Simulation summary

Ti-site-substituted SrTiO₃ in the perovskite structure (1 Zr per 4 f.u.), pseudomorphic (001) film on LaNiO₃, P4 symmetry / r2SCAN+rVV10 (remark: not checked against measurements; for one orientation of the dopants) / normalized projection of the VBM onto O atoms 0.96 / proportion of the conduction band edge derived from titanium states 0.96
rutile TiO2 with 2 Al for Ti and 1 O vacancy in 16 formula units, lowest arrangement found, (101) film at 0% biaxial strain, space group Fmm2 / r2SCAN+rVV10 (remark: not checked against measurements; functionals give different space groups; for one orientation of the dopants) / normalized projection of the VBM onto O atoms 0.98 / proportion of the conduction band edge derived from titanium states 0.95 / proportion of the conduction band edge derived from oxygen states 0.05
anatase-phase TiO₂ with 1 Ba substituted for Ti and 1 O atom removed in a cell of 16 formula units, most stable configuration found, fully relaxed cell, P1 symmetry / r2SCAN+rVV10 (remark: not checked against measurements; the anatase cell is partly reconstructed) / normalized projection of the VBM onto O atoms 0.95 / proportion of the conduction band edge derived from titanium states 0.96
anatase-phase TiO₂ with 1 Zn substituted for Ti and 1 O atom removed in a cell of 16 formula units, Pm-symmetry configuration, lowest in energy of those found, stress σ = 0 / r2SCAN+rVV10 (remark: not checked against measurements) / normalized projection of the VBM onto O atoms 0.79 / normalized projection of the VBM onto Zn atoms 0.15 / normalized projection of the VBM onto Ti atoms 0.07 / proportion of the conduction band edge derived from titanium states 0.97
anatase-type TiO₂ with Zr occupying 1 of the Ti sites in 8 formula units, biaxially strained (001) film, ε = -2%, space group P1 / r2SCAN+rVV10 (remark: not checked against measurements) / normalized projection of the VBM onto O atoms 0.97 / proportion of the conduction band edge derived from titanium states 0.97
rutile TiO₂, C2/c film, (111) orientation, in-plane lattice interpolated 50% from unstrained toward WO₂ / r2SCAN+rVV10 (remark: not checked against measurements) / normalized projection of the VBM onto O atoms 0.96 / proportion of the conduction band edge derived from titanium states 0.96
perovskite polymorph of GdScO₃, epitaxial (001) film at +3% misfit strain, monoclinic Cc / r2SCAN+rVV10 (remark: not checked against measurements; 4f levels left out) / normalized projection of the VBM onto O atoms 0.94 / proportion of the conduction band edge derived from scandium states 0.45 / proportion of the conduction band edge derived from gadolinium states 0.44 / proportion of the conduction band edge derived from oxygen states 0.10
periodic stack of TiO₂ and SnO₂ (100) layers sharing one rutile lattice, 2 and 1 cation planes in turn, stress-free, space group Pnn2 / r2SCAN+rVV10 (remark: not checked against measurements; the rutile cell can't hold a distortion that may lower it) / normalized projection of the VBM onto O atoms 0.99 / proportion of the conduction band edge derived from titanium states 0.85 / proportion of the conduction band edge derived from oxygen states 0.09 / proportion of the conduction band edge derived from tin states 0.06
rutile TiO2 with 2 Sc for Ti and 1 W for Ti in 8 formula units, lowest arrangement found, stress-free, space group Imm2 / r2SCAN+rVV10 (remark: not checked against measurements) / normalized projection of the VBM onto O atoms 0.98 / proportion of the conduction band edge derived from titanium states 0.65 / proportion of the conduction band edge derived from tungsten states 0.24 / proportion of the conduction band edge derived from oxygen states 0.10
TiO₂ in the rutile structure with Ce occupying 2 of the Ti sites in 8 formula units, one SQS realization, zero-stress geometry, s.g. P1 / r2SCAN+rVV10 (remark: not checked against measurements; the rutile cell is partly reconstructed) / normalized projection of the VBM onto O atoms 0.95 / proportion of the conduction band edge derived from cerium states 0.96
rutile cell of 8 TiO₂ formula units with substitution of 2 Sb for Ti and 2 N for O, lowest-energy ordering found, stress-free Imm2 structure / r2SCAN+rVV10 (remark: not checked against measurements) / normalized projection of the VBM onto O atoms 0.47 / normalized projection of the VBM onto N atoms 0.42 / normalized projection of the VBM onto Ti atoms 0.09 / proportion of the conduction band edge derived from titanium states 0.78 / proportion of the conduction band edge derived from oxygen states 0.10 / proportion of the conduction band edge derived from antimony states 0.10
periodic stack of TiO₂ and GeO₂ (001) layers sharing one rutile lattice, 3 and 1 cation planes in turn, stress-free, space group Amm2 / r2SCAN+rVV10 (remark: not checked against measurements) / normalized projection of the VBM onto O atoms 0.99 / proportion of the conduction band edge derived from titanium states 0.80 / proportion of the conduction band edge derived from oxygen states 0.11 / proportion of the conduction band edge derived from germanium states 0.09
perovskite BaTiO3 with 2 Ca for Ba in 8 formula units, one quasi-random cell, stress-free, space group P4mm / r2SCAN+rVV10 (remark: not checked against measurements) / normalized projection of the VBM onto O atoms 0.99 / proportion of the conduction band edge derived from titanium states 0.96
Sr-site-substituted SrTiO₃ in the perovskite structure (4 Ba per 8 f.u.), one quasi-random cell, (001) film at 0% biaxial strain, space group Cc / r2SCAN+rVV10 (remark: not checked against measurements; for one orientation of the dopants) / normalized projection of the VBM onto O atoms 0.99 / proportion of the conduction band edge derived from titanium states 0.91 / proportion of the conduction band edge derived from oxygen states 0.06
La/Al co-doped SrTiO₃ perovskite (1 La replacing Sr and 1 Al replacing Ti per 4 f.u.), lowest-energy arrangement considered, -3% biaxial epitaxial strain, (001) film, SG P2 / r2SCAN+rVV10 (remark: not checked against measurements; for one orientation of the dopants) / normalized projection of the VBM onto O atoms 0.97 / proportion of the conduction band edge derived from titanium states 0.96
perovskite KTaO3, (001) film at -3% biaxial strain, space group P4mm / r2SCAN+rVV10 (remark: not checked against measurements; functionals give different space groups) / normalized projection of the VBM onto O atoms 1 / proportion of the conduction band edge derived from tantalum states 0.94